compound & system & theory & remark & energy to remove a neutral SiH2 fragment to infinity without any relaxation [eV] \\
\hline
Si(100)-(2×1):H surface (initially one H per dimer atom) with HCl added at a coverage of 0.8 nm⁻² & recoil ejection of SiH2 from the surface, center-of-mass impulse on SiH2 along the outward normal, with its Si atom 1.78 Å below the highest atom and 2 Si-Si bonds to the substrate, cell area 1.18 nm², T = 0 K & PBEsol on r2SCAN geometries & the same calculation in r2SCAN missed its lab check on differences between elements' cohesive energies & 5.06 \\